* SrSiO₃ in Pm3̄m: HSE06 calculated bandgap energy 4.84 eV
* rock-salt AgBr in Fm-3m: HSE06 calculated bandgap energy 2.03 eV; vs measured: band gap 2.7 eV (rock-salt)
* TlAlS2 in C2/m: HSE06 calculated bandgap energy 2.94 eV
* ZrBiH in P4/nmm: r²SCAN+rVV10 calculated bandgap energy 0.00 eV
* Rb₂CaHf₁₁N₁₆ in P2₁/c: HSE06 calculated bandgap energy 2.60 eV
* NiAs-type VP in P63/mmc: r2SCAN calculated bandgap energy 0.00 eV
* NdLuO2Se in Pnnm: HSE06 (remark: 4f levels left out) calculated bandgap energy 2.94 eV
* CuBSeS in Cc: r2SCAN calculated bandgap energy 1.65 eV
* alpha-K₂ZnBr₄: HSE06 calculated bandgap energy 4.88 eV
* Y₂ThPd in Pnma: r2SCAN calculated bandgap energy 0.00 eV
* K₂NaBiBr₆ in P2₁/c: HSE06 calculated bandgap energy 4.23 eV
* CsLi₄Pb₂Cl₁₃ in P1: r²SCAN+rVV10 calculated bandgap energy 1.84 eV